Calculations on the reaction O-Ta(NMe2)4* → O-TaH(NMe2)3* + MeN=CH2 (β-hydride elimination; following O-H* + Ta(NMe2)5 → O-Ta(NMe2)4* + HNMe2; the grafted Ta is bonded to one O of the surface) on α-cristobalite SiO2(101) with 4.9 single silanols per nm² (1.63 nm² cell) with transition-state theory on rev-vdW-DF2//r2SCAN+rVV10 (remark: not checked against measurements; a lower path may exist; the products lie above the transition state; the saddle may be that of another motion) yield a log10 of the rate constant of crossing the barrier in s⁻¹ (100 °C) of -9.5, a log10 of the rate constant of crossing the barrier in s⁻¹ (200 °C) of -4.7, a log10 of the rate constant of crossing the barrier in s⁻¹ (300 °C) of -1.5 and a log10 of the rate constant of crossing the barrier in s⁻¹ (400 °C) of 0.7.